Calculated properties

Within DFT (PBEsol), the (10-10) surface of NbNi2 [P63/mmc] (8.2 Å film) is found to have a density of states within about 0.2 eV of the Fermi energy of 1.353 states/eV per atom. Within DFT (PBEsol), CoNiInSb [P2₁, no. 4] is found to have a density of states within about 0.2 eV of the Fermi energy of 0.603 states/eV per atom, a Voigt–Reuss–Hill shear modulus of 18.35 GPa, an E_VRH of 52.64 GPa, a ν_H of 0.434, a longitudinal sound speed in the polycrystalline material of 4.080 km s⁻¹ and a transverse elastic wave velocity in the polycrystal of 1.389 km s⁻¹. The (100) surface of Ru₅Rh [C2/m, no. 12] (d_slab = 14.1 Å) was studied in hybrid DFT (HSE06), where its density of states within about 0.2 eV of the Fermi energy equals 0.797 states/eV per atom. Within MGGAC, the (001) surface of RuRh₅Al₆ [Immm, no. 71] (d_slab = 6.3 Å) (remark: doubtful) is found to have a density of states within about 0.2 eV of the Fermi energy of 0.398 states/eV per atom.